First-principles data

Crystal  Symmetry  Functional  Result
triclinic C₁₃H₁₀N₄O  No. 2  r²SCAN+rVV10  electrons per atom (filled shells, N 2p) 3.5; band centre from the valence band top (filled shells, N 2p) -4.14 eV
monoclinic Ca₂CuIn₃  No. 8  r2SCAN  absorption of a small sphere in water (400 to 700 nm) 18 μm²/μm³; absorption of a small sphere in water (700 to 1350 nm) 5.1 μm²/μm³
cubic BaPRh  No. 198  r2SCAN  volume 22.9 Å³ per atom
monoclinic CoNaO₆SmW  No. 4  r²SCAN+U  electron density of states mass 6.7 m_e; effective density of conduction states at 300 K 4.3e+20 per cm³; distance to the next conduction band of its spin 0.04 eV; hole mass 5.4 m_e; hole density of states mass 4.9 m_e; effective density of valence states at 300 K 2.7e+20 per cm³